orthorhombic platinum silicide (space group No. 62), isolated Sb solute atom by r2SCAN (remark: it replaces Si; with a chemical potential of -0.44 eV for the replaced atom) => solution enthalpy referenced to the pure solute element 1.28 eV
B2 ruthenium aluminide (space group No. 221), isolated Te solute atom by r2SCAN (remark: it replaces Al; with a chemical potential of -1.42 eV for the replaced atom) => solution enthalpy referenced to the pure solute element 0.06 eV
orthorhombic Ag3Sn, isolated Pd solute atom by r2SCAN (remark: it replaces Ag; with a chemical potential of 0.0 eV for the replaced atom) => solution enthalpy referenced to the pure solute element -0.71 eV
C49 zirconium disilicide, isolated Pt solute atom by r2SCAN (remark: it replaces Si; with a chemical potential of -0.01 eV for the replaced atom) => solution enthalpy referenced to the pure solute element -0.88 eV
V5Si3 (space group I4/mcm), dilute Cu solute by r2SCAN (remark: it replaces Si; with a chemical potential of -1.19 eV for the replaced atom) => solution enthalpy referenced to the pure solute element 0.49 eV
TaRu3 (space group No. 187), isolated Al solute atom by r2SCAN (remark: it replaces Ta; with a chemical potential of -1.07 eV for the replaced atom) => solution enthalpy referenced to the pure solute element -2.06 eV
YPd5Al2 (space group I4/mmm), dilute Ni solute by r2SCAN (remark: it replaces Pd; with a chemical potential of -0.94 eV for the replaced atom) => solution enthalpy referenced to the pure solute element -0.02 eV
ScV2Al20 (space group No. 227), isolated Cu solute atom by r2SCAN (remark: it replaces Al; with a chemical potential of 0.0 eV for the replaced atom) => solution enthalpy referenced to the pure solute element -0.45 eV
TiTaN2 (space group No. 123), isolated Sn solute atom by r2SCAN (remark: it replaces Ta; with a chemical potential of -1.56 eV for the replaced atom) => solution enthalpy referenced to the pure solute element 3.48 eV
YSi2 (space group P6/mmm), dilute B solute on Si's site by r2SCAN (remark: with a chemical potential of 0.0 eV for the replaced atom) => solution enthalpy referenced to the pure solute element 0.13 eV
ScAg2Al (space group No. 225), isolated Mn solute atom by r2SCAN (remark: it replaces Ag; with a chemical potential of -0.07 eV for the replaced atom) => solution enthalpy referenced to the pure solute element 0.32 eV
CaPd2P2 (space group No. 139), isolated Fe solute atom by r2SCAN (remark: it replaces Pd; with a chemical potential of -0.71 eV for the replaced atom) => solution enthalpy referenced to the pure solute element -0.10 eV